- Ge(111), with one H on each top Ge atom: HSE06//r²SCAN+rVV10 (remark: a thin slab's edges, which may be those of its other face) E_VBM − E_vac -4.68 eV, conduction band minimum relative to the vacuum level -3.53 eV
- Mo(110) (clean surface), Mo(C6H6)2 adsorbed on a full inhibitor layer of butanethiol (bound by BuSH → C4H9S* + ½ H2; 5.9 per nm²), less one molecule per cell,, 1.54 nm² of surface per supercell: optB88-vdW//r²SCAN+rVV10 (remark: not checked against measurements; a structure isn't fully relaxed) E_ads of the molecule (negative = bound) -0.75 eV
- gaseous CF3Cl, name: chlorotrifluoromethane: B2GP-PLYP-D3(BJ)//ωB97X-D3(BJ) (remark: not checked against measurements) adiabatic electron affinity (anion strongly elongated) 0.45 eV
- the reaction cyclo[C(C(CH3)2)CHCHC(CH3)CHCH]* → cyclo[C(C(CH2)(CH3))CHCHC(CH3)CHCH]* + H* on Ru(10-11): harmonic transition-state theory on rev-vdW-DF2 (remark: this method missed its lab check on barriers) decadic logarithm of the forward rate coefficient in s⁻¹ at 200 °C 11.4, decadic logarithm of the forward rate coefficient in s⁻¹ at 300 °C 11.7, decadic logarithm of the forward rate coefficient in s⁻¹ at 400 °C 11.8, log10 k_b (s⁻¹ per site, unit coverages) at 300 °C 5.3
- vacuum-separated HfO2 (100) slab containing 6 cation planes and constructed from the antipolar orthorhombic structure (space group Pbca), indices referred to a 10.0 × 5.2 × 5.0 Å cell, 1 O adsorbed as peroxide per 26 Å² surface cell on each side: one-shot HSE06 on r²SCAN+rVV10 orbitals and geometries (remark: not checked against measurements; the k-mesh can miss a band edge) E_vac − E_VBM averaged over both surfaces 8.21 eV, average electron affinity (EA) of the top and bottom surfaces 2.51 eV, calculated band-gap energy (counting any surface states) 5.71 eV
- monoclinic IGZO (InGaZnO4) in P2/m, vacancy–Al defect pair (Va_In–Al_Zn), Ga and Zn ordered in rows, charge -1, spin 1/2, on the In site with 6 O at a mean 2.19 Å, about Cs symmetry, nucleus: In with 6 O at 2.11 to 2.29 Å, 3.97 Å from the atom with the most spin, mean of 2 alike: r²SCAN on HSE06 geometries (remark: the isotropic part lacks core polarization) A_iso(¹¹⁵In) -8.28 MHz, axial component of the ¹¹⁵In hyperfine tensor, (A∥ − a_iso)/2 0.23 MHz
- adsorbate-free Cu(111) surface, ordered monolayer of the amine C6H7N (R-NH2 → RNH2*, R = phenyl), areal density 5.21 nm⁻², 2-molecule supercell: optB88-vdW on rev-vdW-DF2 geometries (remark: this kind of calculation missed its lab check; such changes were mostly too negative; noisy by about 0.05 eV; not every molecule is bonded to the surface) ΔWF upon coating -1.08 eV
- gas-phase ion-pair formation e⁻ + GaMe2(NCO) → GaMe2⁺ + NCO⁻ + e⁻: ωB97M-V//ωB97X-D3(BJ) (remark: not checked against measurements) thermodynamic threshold (T = 0 K) 7.07 eV
- aqueous conversion of [Fe(NH3)3(H2O)3]²⁺ (octahedral, quintet) to [Fe(NH3)3(H2O)2]²⁺ (trigonal bipyramidal, quintet), balanced with H2O(l): LC-ωPBE-D3(BJ)/SMD//B3LYP-D4 with no outer waters (remark: not checked against measurements) standard Gibbs energy difference (products − reactants) at 25 °C 2.8 kJ/mol
- rock-salt magnesium oxide, vacancy–Na defect pair (Va_Mg–Na_Mg), lowest-energy configuration for each charge state: DFT-r2SCAN (remark: the supercell may bias an open shell's anisotropy; not checked against measurements) lowest principal value of the force dipole tensor at defect charge q = +1, Fermi level at the top of the valence band (positive when it dilates the crystal) 3.8 eV, middle of the three eigenvalues of the elastic dipole P, charge state q = +1, Fermi level pinned at the VBM, P > 0 for expansion 6.0 eV, most positive principal value of the elastic dipole tensor for charge state +1, Fermi level pinned at the VBM (positive for an expansive defect) 9.2 eV
- P2O5-SiO2 glass with an atomic ratio Si:P of 8:1 (model composition Si32P4O74), one N2 molecule, passing through a ring of 9 Si, 1 P and 10 O at one periodic cell's bottleneck, centred 2.15 Å from the nearest atom of the undisturbed structure, closest contact 2.56 Å between N of the gas and O of the glass: rev-vdW-DF2 on r²SCAN+rVV10 geometries (remark: not checked against measurements; the glass is a bond-switching model) energy barrier for permeation from the gas phase to the highest saddle point on the most favourable path through the glass 0.98 eV, percolation barrier for diffusion through the glass, measured from the deepest site 1.09 eV
- amorphous multicomponent oxide with In, Ga and Zn cations in a mole ratio of 5:1:6, O atom (bonded to 1 In and 3 Zn at 1.93 to 2.43 Å), quenched structure 2, no defects: r²SCAN with semicore states (remark: such values missed their lab check; a learned potential made the glass) ¹⁷O quadrupole coupling C_Q (eQV_zz/h) -2.45 MHz